We ran HSE06 on a free-standing 2D crystal of Sb4SSeTe4 (remark: doubtful) and found that its CBM depth below vacuum is 4.04 eV.

We ran BLYP+D3(BJ) on K2TlInO4 in P2/m and found that its calculated widest band gap in the vicinity of the Fermi level is 1.343 eV and its calculated E_LUMO − E_HOMO is 1.343 eV.

When Sr2AgGa in P4/mmm is calculated with HSE06, the average DOS within approximately ±0.2 eV of the Fermi level is 0.597 states/eV per atom.

When VTe2H in R3m is calculated with PBEsol+DMFT, the largest long-lived d-shell local moment in the paramagnetic state is 0.000 μB and the largest equal-time local magnetic moment of any d shell is 1.812 μB.

We ran r2SCAN on MnPtPdNi5 in P4/mmm and found that its mean atomic volume is 12.2 Å3/atom.

We ran r2SCAN on a MoPd5(010) slab in Cmmm (11.6 Å film) and found that its surface energy σ is 1.52 J m⁻².

We ran PET-OMat-S (machine-learned potential) on MnFe3Pt2Al6 in I4mm and found that its vt (polycrystal) is 2.957 km/s and its elastic-constant Debye temperature TD is 420.8 K.

When Ti substituting for Hf in HfZrCTe in P-3m1 (1 in 8) is calculated with r2SCAN, the substitutional energy is 0.35 eV.

When a Ba2OHI(100) slab in C2/m (12.2 Å film) is calculated with LDA (remark: doubtful: it includes the strain energy of another functional's geometry), the surface energy σ is 0.38 J m⁻².

We ran PBEsol on AgSn2Sb3 in Cc and found that its average DOS within approximately ±0.4 eV of the Fermi level is 0.179 states/eV per atom.

When Mg3Rh2Cu in P4/mmm is calculated with PET-OMAD-S (machine-learned potential) (remark: without LO-TO splitting), the highest phonon wavenumber at q = 0 (without LO–TO splitting) is 334 1/cm.

We ran MS0 on Ca2Mg3InZn8 in P-4m2 and found that its calculated VBM–CBM gap is 0.00 eV.